With r²SCAN, we obtain for the (01-15) surface of BiScTe2 (#166) (remark: perhaps lowered by a distortion) a surface energy of 0.04 J/m².
With r2SCAN+rVV10, we obtain for the (11-22) surface of RbCuSe (#194) a surface energy of 0.44 J/m².
Calculations on the (0001) surface of AlSe (#160) with r2SCAN+rVV10 yield a surface energy of 0.12 J/m².
With r²SCAN, we obtain for the (310) surface of Pb4Ta6O19 (I23) a surface energy of 0.87 J/m².
With r²SCAN, we obtain for the (120) surface of MgZnTe2 (#33) a surface energy of 0.31 J/m².
Calculations on the (021) surface of Cs2Te3 (Cmc21) with r2SCAN+rVV10 yield a surface energy of 0.26 J/m².
Calculations on the (211) surface of MgHfGa2 (#123) with PBEsol yield a surface energy of 1.35 J/m².
Calculations on the (111) surface of TlNbI3Br2Cl (P1) with r2SCAN+rVV10 yield a surface energy of 0.13 J/m².
Calculations on the (010) surface of TiTaO4 (#35) with r²SCAN yield a surface energy of 0.62 J/m².
Calculations on the (211) surface of VMn7Co4Zn2Ga2 (P-42m) with r²SCAN yield a surface energy of 2.13 J/m².
With r²SCAN, we obtain for the (210) surface of SrLaNb2O3N3 (#26) a surface energy of 1.22 J/m².
With r²SCAN, we obtain for the (0001) surface of CoNi3P8 (#148) (spin polarisation off) a surface energy of 1.38 J/m².
Calculations on the (104) surface of CaPt2Al2 (I4/mmm) with r²SCAN yield a surface energy of 1.25 J/m².
With r²SCAN, we obtain for the (21-31) surface of PaNb3O6 (#148) a surface energy of 1.12 J/m².
Calculations on the (110) surface of Li2GeP2 (#122) with r²SCAN yield a surface energy of 0.56 J/m².
Calculations on the (10-12) surface of Sc2Nb2SnC3 (#194) with PBEsol yield a surface energy of 1.97 J/m².
Calculations on the (10-10) surface of Si19As4 (#156) with r²SCAN (remark: may be polar) yield a surface energy of 1.39 J/m².
Calculations on the (211) surface of ScHf2ZrOs4 (#139) with r²SCAN yield a surface energy of 2.98 J/m².
Calculations on the (0001) surface of TaNbO3F3 (#160) with r²SCAN yield a surface energy of 0.74 J/m².
With r²SCAN, we obtain for the (110) surface of CdGaAlSiAs4 (Pc) a surface energy of 0.58 J/m².
Calculations on the (010) surface of Ga5AsN6 (Cmc21) with r2SCAN+rVV10 yield a surface energy of 0.19 J/m².
Calculations on the (001) surface of Ag2ZnSnS4 (I-42m) with r²SCAN (remark: may be polar) yield a surface energy of 1.14 J/m².
With r2SCAN+rVV10, we obtain for the (01-12) surface of KAl2GeAs (#156) a surface energy of 0.61 J/m².
With r²SCAN, we obtain for the (001) surface of PbSc2O4 (Pnma) a surface energy of 0.69 J/m².
With r²SCAN, we obtain for the (107) surface of Cu6AgAu6 (#139) a surface energy of 1.23 J/m².
With PBEsol, we obtain for the (10-12) surface of BaCuGe (#194) a surface energy of 0.67 J/m².
Calculations on the (21-30) surface of ZrNb3O6 (P6322) with r²SCAN yield a surface energy of 1.55 J/m².
Calculations on the (001) surface of K2LiVSi2 (#115) with r²SCAN yield a surface energy of 0.12 J/m².
Calculations on the (100) surface of In4GaN5 (#136) with r2SCAN+rVV10 yield a surface energy of 1.22 J/m².
Calculations on the (100) surface of Cs4Te3SeS2 (#1) with r2SCAN+rVV10 yield a surface energy of 0.25 J/m².
Calculations on the (100) surface of PtAuTe4 (C2/m) with r2SCAN+rVV10 yield a surface energy of 0.36 J/m².
Calculations on the (210) surface of Sr2Pb (#62) with r²SCAN yield a surface energy of 0.60 J/m².